{"formula": "Li5Mn2BiN2", "sg": "No. 63", "xc": "r2SCAN meta-GGA", "largest site-resolved magnetic moment [μ_B]": 3.46, "spontaneous magnetization [T]": 0.00, "modulus of the electron spin polarization P(EF) [%]": 0.0, "magnetic energy difference ΔE = E_other − EFM (lowest-energy other order) [meV per magnetic atom]": -870}
{"formula": "GdPdAs", "sg": "No. 62", "xc": "r2SCAN meta-GGA", "remark": "the magnetic order is undecided", "largest site-resolved magnetic moment [μ_B]": 7.04, "spontaneous magnetization [T]": 1.39, "modulus of the electron spin polarization P(EF) [%]": 48, "magnetic energy difference ΔE = E_other − EFM (lowest-energy other order) [meV per magnetic atom]": 0.0}